Computed values

formula, space group, system, functional, remark, result, lab value
(10-10)-oriented H3Li2Na surface, P-3m1, slab thickness = 13.1 Å, MS2, -, theoretical band gap 3.3 eV, -
arsenic tritelluride, C2/m, "sheet, 1-layer-thick film", optB88-vdW, -, CBM depth below vacuum 4.1 eV, -
GeSb2Se2Te2, -, sheet, HSE06, -, theoretical width of the largest electronic gap close to EF 0.659 eV; theoretical HOMO-LUMO gap 0.659 eV, -
ordered Ta0.25Nb0.75Co2, P-4m2, -, LDA, -, cell parameter a 4.660 angstrom; c-axis lattice parameter 6.590 angstrom, -
CdCuMg4O6, P2/m, "N incorporated on the O sublattice (site 1 of 4), 4.17% N-doped", PW91, doubtful, total magnetization of the cell 5 μ_B, -
(110)-oriented Fe3MnNiPt surface, P4mm, slab thickness = 5.4 Å, BLYP, -, net magnetization 2.2 μB/atom, -
NbS3TeW, P3m1, "neutral vacant S site (site 2 of 3), supercell size: 24 atoms", LDA, -, D(E) averaged from about 0.4 eV below to about 0.4 eV above EF 0.364 states/eV per atom, -
(101)-oriented GaHf2 surface, I4/mcm, slab thickness = 8.3 Å, PBEsol, -, theoretical band gap 0.0 eV, "bulk GaHf2 (C16 (Al2Cu type), I4/mcm): band gap 0 eV (a metal, no gap)"
Bi3SbTe4Se2, -, sheet, HSE06, -, theoretical band gap 1.2 eV, -
CuIr2S4, I41/amd, "neutral C interstitial, 28-atom cell, from the pure elements", PBE, -, defect formation energy 2.8 eV, -
cobalt(II) chloride, P-3m1, "sheet, 2-layer slab", LDA, -, maximum local spin moment 2.403 μ_B, -
WMo2AlN4, Cm, "(010) surface, 7.7 Å film", r2SCAN, -, work function φ 4.0 eV, -
Ta2N, P-31m, -, PBEsol, -, average volume per atom 13 Å^3/atom, -
(10-10)-oriented LuN3Sc2 surface, P-3m1, slab thickness = 11.2 Å, WC, doubtful: so small a gap may close between the k-points, theoretical band gap 0.0 eV, -
(010)-oriented ordered Pt2Ge0.5Si0.5 surface, C2/m, slab thickness = 8.0 Å, PBEsol, -, D(E) averaged from about 0.2 eV below to about 0.2 eV above EF 0.517 states/eV per atom, -
lithium vanadium oxyfluoride, C2/m, -, r²SCAN+D3(BJ), -, average volume per atom 8 Å^3/atom, -
GeSi3O8, Cmmm, "neutral O vacancy (site 1 of 3), 24-atom cell, from the pure elements", LDA, doubtful: it includes the strain energy of another functional's geometry, defect formation energy 7.0 eV, -
ordered Hf0.75Zr0.25O2, P1, "neutral vacant Hf site (site 1 of 3), 24-atom host supercell, chemical potentials taken from the elemental phases", PBE, doubtful, defect formation energy 15.6 eV, -
C2NbSi, P63mc, -, PBE, -, D(E) averaged from about 0.4 eV below to about 0.4 eV above EF 0.395 states/eV per atom, -
CoPtSi2, Pmc21, "(010) surface, 11.8 Å film", PBEsol, -, work function φ 4.8 eV, -
LaScNb2O8, I-4, "neutral O interstitial, 24-atom cell", r2SCAN, -, total magnetization of the cell 2 μ_B; maximum local spin moment 0.568 μ_B, -
aluminum, -, "(0001) film, thickness ~12 Å, Ni replacing the outermost Al atoms", PBEsol, -, work function φ 4.7 eV, -
(10-10)-oriented Pb2SeSnTe2 surface, P-3m1, slab thickness = 15.4 Å, LDA, -, CBM depth below vacuum 4.2 eV, -
HfSeTe, P3m1, -, PBE+D3(BJ), -, cell parameter a 3.792 angstrom; c-axis lattice parameter 6.362 angstrom, -